1. RbCr4F13 (I-4): PBE+U net magnetic moment μ 0.7 μB per atom
2. vanadium disulfide, nanosheet, keeping the MoS2 lattice: HSEsol net magnetic moment μ 0.3 μB per atom
3. cubic Fe7Co (Im-3m, no. 229), (001)-plane biaxial strain: -1.2%: DFT (PBEsol) net magnetic moment μ 2.2 μB per atom
4. orthorhombic NbVO4 (Pmn21, no. 31), +2.25% strain along [010], no Poisson relaxation: r²SCAN+rVV10 net magnetic moment μ 0.3 μB per atom
5. orthorhombic CrW2CN2 (Imm2, no. 44), keeping the CrNb2CN2 lattice: DFT (PBEsol) net magnetic moment μ 0.4 μB per atom
6. RbFeF4 (P4/mmm), +3% biaxial strain in the (001) plane: PBEsol+U net magnetic moment μ 0.0 μB per atom
7. Fe3Co5 (Pmm2), -1.6% biaxial strain in the (010) plane: DFT (PBEsol) (remark: doubtful) net magnetic moment μ 0.8 μB per atom
8. tetragonal Mn2PtPd5 (P4/mmm, no. 123): AM05 net magnetic moment μ 1.1 μB per atom
9. vanadium(III) chloride, nanosheet: DFT (PBE) net magnetic moment μ 0.5 μB per atom
10. hexagonal TaWCrN3 (P-6, no. 174): r2SCAN meta-GGA net magnetic moment μ 0.4 μB per atom
11. cubic MnRhCd2 (Fm-3m, no. 225), at 4.5 gigapascals: LDA (VWN) net magnetic moment μ 0.9 μB per atom
12. MnI2 (C2/m), -1.6% uniaxial strain along [010]: DFT-LDA net magnetic moment μ 0.0 μB per atom